Calculations on cadmium indium selenide in I4/m with DD-r²SCANH yield a calculated band gap of 2.20 eV. In the lab, CdIn2Se4 (α, P-42m) shows a band gap of 1.55 eV (indirect, photoconductivity). With GGA-PBEsol, we obtain for NaAuSe in F4̄3m a calculated band gap of 0.00 eV. Calculations on KAlPH in P6₃mc (on the lattice of RbAlPH) with GGA-PBEsol yield a calculated band gap of 2.26 eV. Calculations on ordered Cd₀.₇₅Hg₀.₂₅S₀.₇₅Te₀.₂₅ in P3m1 with HISS yield a calculated band gap of 0.63 eV. Calculations on 2H-zinc sulfide (-3% uniaxial strain along [1-100]) with EV93 yield a calculated band gap of 2.85 eV. In the lab, unstrained ZnS (2H, P63mc) shows a band gap of 3.91 eV (2 K, gap at Gamma). Calculations on TaNbCu₃Al₃ in P4mm (+3% biaxial strain in the (001) plane, other dimensions held) with r²SCAN yield a calculated band gap of 0.00 eV. With HSE06+D3(BJ), we obtain for B8 beryllium sulfide a calculated band gap of 2.26 eV. In the lab, BeS (F-43m) shows a band gap of 5.5 eV. Calculations on TeSeO₄ in Ima2 with PBEsol+D3(BJ) yield a calculated band gap of 3.06 eV. Calculations on NiRh₂ in Immm with WC yield a calculated band gap of 0.00 eV. Calculations on Rb2Zn2OSe2 in C2/m with HSE yield a calculated band gap of 3.03 eV. With vdW-DF-C09, we obtain for Sc2CrN3 in I4/mmm (on the lattice of Sc2TiN3) a calculated band gap of 0.00 eV. With DD-RSH-CAM, we obtain for BaCF in C2/m (+1.2% biaxial strain in the (001) plane) a calculated band gap of 6.59 eV. With HSE12, we obtain for Ba₄LaNd₃N₄ in I4mm a calculated band gap of 0.00 eV. With r²SCAN+rVV10, we obtain for TaNi2P2 in P-3m1 a calculated band gap of 0.00 eV. Calculations on MgScAuPt in P4mm with rSCAN yield a calculated band gap of 0.00 eV. Calculations on ScPdCuGe₂ in I4̄m2 (-3.6% biaxial strain in the (001) plane, other dimensions held) with optB86b-vdW yield a calculated band gap of 0.00 eV.